First-principles data

Formula, Space group, System, Theory, Remark, Result
hexagonal BN, -, "vacancy–H complex (V_B–Hᵢ), at the measured lattice, charge 0, spin 1, about C2v symmetry, nucleus: N with 3 B at 1.44 to 1.45 Å, 2.36 Å from the atom with the most spin, mean of 2 alike, the lower in isotropic coupling's size of 2 such", r²SCAN on HSE06 geometries, -, quadrupole coupling eQVzz/h of ¹⁴N -0.33 MHz; net spin on the atom (in its Voronoi cell) 0.050 electrons
the (31-41) twin boundary in hcp Ru, -, -, PBEsol, not checked against measurements, work of separation 5.31 J/m²
PdSi, Pnma, Pd vacancy, r2SCAN, -, relaxation volume (96-site supercell) -6.4 Å³
zinc-blende GaSb, -, "P atom occupying a Sb lattice site, neutral charge state", HSE06 (partly with r²SCAN force constants) + T-matrix and Boltzmann transport, the same calculation in r2SCAN missed its lab check, lattice thermal conductivity at 300 K (1e17 defects/cm³) 40.8 W/(m K); lattice thermal conductivity at 300 K (1e18 defects/cm³) 40.6 W/(m K); lattice thermal conductivity at 300 K (1e19 defects/cm³) 39.0 W/(m K); lattice thermal conductivity at 300 K (1e20 defects/cm³) 29.4 W/(m K); lattice thermal conductivity at 300 K (1e21 defects/cm³) 12.7 W/(m K)
"silicon (001) (clean, 2x1 reconstruction)", -, "band of the wag of SiH2 bonded to two Si (one mode per cell) at the reacting site after the step SiH2(g) → SiH2* (at the two atoms of one dimer (bare Si and bare Si)), A_cell = 2.4 nm²", r²SCAN+rVV10, the product may have lower forms, harmonic wavenumber 570 cm-1
gaseous InMe(OH2), -, name: aqua(methyl)indium, B2GP-PLYP-D3(BJ)//ωB97X-D3(BJ), not checked against measurements, vertical ionization energy 7.07 eV; adiabatic ionization energy 6.75 eV; adiabatic electron affinity (the anion is in loosely held pieces) 0.19 eV; anion vertical detachment energy (the anion is in loosely held pieces) 0.41 eV
gas-phase reaction Rh(acnac)3 + H2 → RhH(acnac)2 + Hacnac, -, acnac: 4-methylamino-3-penten-2-onato, ωB97M(2)//PBE0-D3(BJ), not checked against measurements, reaction enthalpy at 298 K 84.2 kJ/mol
m-phase HfO₂(010) film between TiN(001) contacts with 7.5 added oxygen atoms per square nanometer, -, O atom (bonded to 2 Ti at 1.93 to 2.14 Å and 2 Hf at 2.13 to 2.46 Å; 4.6 Å from the defect's centre; 1.9 Å into the monoclinic HfO2(010) from the electrode's outer plane) at an O vacancy (2.1 Å into the monoclinic HfO2(010) from the electrode's outer plane) in a stack, r²SCAN ΔSCF, atoms' shifts narrowly missed their lab check; one small model of the interface; includes a wider rearrangement of the stack; the oxide's binding energies are probably too high, "core-level O 1s binding energy (from the Fermi level, calibrated to one measured line) 530.33 eV"
clean (110) facet of W, -, "reaction MoCl5 → MoCl5* (between the inhibitors) at a full inhibitor layer of ethanol (bound by EtOH → C2H5O* + ½ H2; 6.7 per nm²), less one molecule per cell,, slab cell with a surface area of 1.48 nm²", r²SCAN+rVV10, "not checked against measurements; the adsorbed precursor is ionized, so this holds only at about one per cell; the inhibitors move aside, over an unknown barrier; the reference layer relaxed to a lower form; the top may be a constrained point on the way into the layer", activation barrier (from the adsorbed state) 0.84 eV
α-cristobalite SiO2(101) with 4.9 single silanols per nm², -, "reaction O-Hf(NEt2)3* → O-Hf(NEt2)(NEtCHMe)* + HNEt2 (hydrogen transfer between ligands; following O-H* + Hf(NEt2)4 → O-Hf(NEt2)3* + HNEt2; the grafted Hf is bonded to one O and one OH of the surface), 1.63 nm² cell", r²SCAN+rVV10, not checked against measurements; other bonds change too, "reaction energy (to the separated products) 1.93 eV; reaction energy (to the adsorbed products, before desorption) 0.80 eV; desorption energy of the gaseous product 1.13 eV"
amorphous In-Ga-Zn oxide (In:Ga:Zn = 5:1:3), -, "Ga atom (bonded to 4 O at 1.85 to 1.91 Å), defect-free, quenched sample 2", r²SCAN with semicore states, such values missed their lab check; a learned potential made the glass, quadrupole coupling C_Q of ⁷¹Ga -13.6 MHz
solution-phase reaction H₂O₂ + [Ge(OH)₆]²⁻ → H₂O + [Ge(HO₂)(OH)₅]²⁻ (solvent: water), -, "ligand, in any protonation state: peroxide", r²SCAN-D4/SMD//B3LYP-D4 with no outer waters, "not checked against measurements, and ωB97M-V/SMD's mean absolute error on binding constants is 8.1 log units", log10 of the equilibrium constant at 25 °C 4.9
gaseous SnOI, -, name: iodooxotin, ωB97M-V without VV10//ωB97X-D3(BJ), -, dipole moment 2.99 D
"loss of one H atom from adsorbed NbH₃ to the surface, forming NbH₂* and H*, on Si-terminated NbSi₂(101̄2)", -, -, RPBE//rev-vdW-DF2, this method puts whole depositions too far uphill; the surface itself rearranges, reaction energy (each species adsorbed separately) -0.35 eV
InGaZnO₄ with an amorphous structure, -, "Zn atom (bonded to 4 O; 3.88 Å from the defect) at interstitial H (charge -1; as a hydroxyl; nearest metals Zn at 2.5 Å, Zn at 2.5 Å, Ga at 2.7 Å, In at 2.9 Å and Ga at 3.0 Å)", r2SCAN, "such values missed their lab check; a learned potential made the glass; it may ionize in a larger cell; metals trap two of the electrons, and in HSE06 such forms are almost never as stable as charge +1", quadrupole coupling C_Q of ⁶⁷Zn -13.1 MHz; field-gradient asymmetry η 0.60
the gas-phase ion-pair formation e⁻ + Si(nPr) → Si⁻ + nPr⁺ (rearranged) + e⁻, -, -, r²SCAN-D4//ωB97X-D3(BJ), not checked against measurements, thermochemical threshold energy at 0 K 8.38 eV
"fluorine-covered MgO(111) starting from 13.1 bridge-bonded F per nm², after 3.3 substitutions per nm² of one O by 2 F", -, A = 0.92 nm² per surface cell, RPBE//r²SCAN+rVV10, "a rebuilt layer, which a real surface needn't reach", shift of the vacuum level from the unmodified surface (against the potential deep in the slab) -0.15 eV
gas-phase reaction Ir(EtCp)(cod) → Ir(cyclo[C(CH2)CHCHCHCH])(cod) + CH3, -, "cod: 1,5-cyclooctadiene", a collision-limit estimate on ωB97M-V//PBE0-D3(BJ) with Lindemann falloff, not checked against measurements, "log10 of an upper bound on the rate constant in s⁻¹ (300 °C, in 100 Pa of N2) -12.0"
Mo→Al substitution (Mo in place of Al) at the Σ3 (111)[11̄0] symmetric tilt GB in CsCl-structure RuAl, -, area per solute atom of 0.62 nm², r2SCAN, not checked against measurements, segregation energy from a substitutional site in bulk RuAl (negative if bound) (most stable site) 0.51 eV
amorphous hydrogenated silicon carbonitride (a-SiCN:H) containing 21 at.% hydrogen (Si₄₆N₃₂C₂₆H₂₈ model), -, "reaction Si-C + NH3 → Si-NH2 + H-C of one molecule with one Si-C bond, a single typical 1.9 Å bond between the attacked Si (bound to 2 N, 2 C) and the leaving C (bound to 2 H, 2 Si, angles to the bond 107°, 110°, 112°)", PBE0-D3(BJ) on r²SCAN+rVV10 geometries, the same calculation in r2SCAN+rVV10 missed its lab check on reaction energies; the glass is a bond-switching model; this glass's gap and easiest reactions may be those of defects, "reaction energy (from the free gas and the empty glass, negative if favourable) 0.20 eV"
ferroelectric LiNbO3, R3c, interstitial Ti, DD-RSH-CAM, the guest may have taken a host atom's site; this charge state isn't settled, "distance from the Ti atom to its nearest neighbour, O (charge +4) 1.88 Å; distance from the Ti atom to its nearest neighbour, O (charge +3) 1.95 Å"
gas-phase reaction SiF₂ClBr⁻ → SiF₂Cl⁻ + Br, -, -, ωB97M-V//ωB97X-D3(BJ), not checked against measurements, dissociation energy at 0 K 2.06 eV
reaction Rh(cod)(Cp)* → Rh(Cp)* + cod* on Rh(111) precovered with 5.1 O per nm², -, "1.57 nm² cell, cod: 1,5-cyclooctadiene", RPBE//rev-vdW-DF2, DFT didn't follow the whole path; the clean surface's value is doubtful, "energy of the transition state less that on the clean surface, both relative to the gas -0.04 eV"
wurtzite Al0.75Sc0.25N with B on 8.33% of the cation sites, -, "(0001) film at +1% biaxial strain, one quasi-random Al32Sc12B4N48 cell", LDA, not checked against measurements, lattice constant a 3.218 Å; lattice constant c 4.844 Å
substitutional W at the Al site 4.9 Å below the Al/Sc-terminated Al₃Sc(111) surface, -, -, BEEF-vdW on rescaled rev-vdW-DF2 geometries, the same calculation in rev-vdW-DF2 missed its lab check on pure metals, "substitution energy (W taken from solid W, Al returned to solid Al) 1.47 eV"
reaction MoO(PhEt)* → Mo(PhEt)* + O* on Mo(110), -, PhEt: ethylbenzene, harmonic transition-state theory on r²SCAN+rVV10//rev-vdW-DF2, the same calculation in rev-vdW-DF2 missed its lab check on barriers; the saddle has no imaginary mode on a rigid slab, "log10 of the forward rate constant in s⁻¹ (200 °C) 3.9; log10 of the forward rate constant in s⁻¹ (300 °C) 5.5; log10 of the forward rate constant in s⁻¹ (400 °C) 6.6; log10 of the backward rate constant in s⁻¹ (300 °C, per site at unit coverages) 4.0"
surface reaction cyclo[CH(SiH₃)CHCHCHCH]* → cyclo[CH(SiH₂)CHCHCHCH]* + H* on a CsCl-type RuSi(110) surface terminated by both Ru and Si, -, -, RPBE//rev-vdW-DF2, it probably has a faster way to split, activation barrier from the adsorbed reactant 0.30 eV; energy of the transition state relative to the gas-phase reactant -0.44 eV
SrNiGe, Pnma, "r2SCAN structure, axes b < a < c", LAK, -, mean Fermi velocity 3.21 ×10⁵ m/s
an isolated pair of neutral Ge and Sn atoms, -, "lowest electronic state found, relative to the separate atoms", scalar-relativistic r²SCAN, not checked against measurements, interaction energy (0.7 Å apart) 764.4 eV; interaction energy (0.8 Å apart) 469.1 eV; interaction energy (0.9 Å apart) 285.9 eV; interaction energy (1 Å apart) 174.3 eV; interaction energy (1.1 Å apart) 107.8 eV; interaction energy (1.2 Å apart) 67.76 eV
bare Cu(111), -, "one impact of a neutral 25 eV Ar atom, incident along the normal, on a line that passes 0.71 Å from Cu at the top and 1.90 Å from Cu at the top, slab at 0 K, depths below the host's highest atom, negative above it", r²SCAN molecular dynamics, "one trajectory, not a mean", kinetic energy of the projectile (at 1.2 fs) 25.02 eV; kinetic energy of the projectile (at 7.1 fs) 24.98 eV; kinetic energy of the projectile (at 13 fs) 24.75 eV; kinetic energy of the projectile (at 19 fs) 23.55 eV; kinetic energy of the projectile (at 25.4 fs) 15.37 eV; kinetic energy of the projectile (at 28.6 fs) 7.57 eV
gas-phase dissociative ionization e⁻ + InMe2(NiPr2) → InMe(NiPr2)⁺ + CH3 + 2 e⁻, -, -, B2GP-PLYP-D3(BJ)//ωB97X-D3(BJ), not checked against measurements, thermochemical threshold energy at 0 K 8.13 eV
L12 ZrRh3, Pm-3m, -, r2SCAN, not checked against measurements, share of the projected density of states at the Fermi level (Zr s orbitals) 10 %; share of the projected density of states at the Fermi level (Zr d orbitals) 20 %; share of the projected density of states at the Fermi level (Rh s orbitals) 5 %; share of the projected density of states at the Fermi level (Rh p orbitals) 5 %; share of the projected density of states at the Fermi level (Rh d orbitals) 61 %